First-principles data

Q: What does HSE06 give for a near-interface Si dangling bond (three N neighbours) with an extra Br, SiO2 on Si3N4 (6.8 Å into the amorphous Si3N4 from interface 1) (remark: one site in one model; a nearby site is lower; a lower state of another sort isn't counted; the site was built around H, so may be tight; a lower structure may be missing; not checked against measurements)?
A: The energy gain on capture of a free Br atom (positive if bound) without change of the charge state 0 is 2.61 eV.

Q: What does r²SCAN give for Br added to a threefold-coordinated Si atom (bonded to three O) near the interface of SiO2 with the polar surfaces of 4H-SiC (4.6 Å into the amorphous SiO2 from interface 1, the Si face, (0001), of 4H-SiC against SiO2) (remark: one site in one model; the site was built around H, so may be tight; a lower structure may be missing; not checked against measurements)?
A: The energy gain on capture of a free Br atom (positive if bound) without change of the charge state 0 is 3.97 eV, the bromine binding energy referenced to the isolated atom (εF = E_VBM of 4H-SiC, positive if favorable) is 2.47 eV, the binding energy relative to an isolated Br atom with the Fermi level at midgap of 4H-SiC (positive = bound) is 3.77 eV and the energy gain on capture of a neutral Br atom from vacuum (Fermi level at the 4H-SiC conduction-band minimum, positive if exothermic) is 3.97 eV.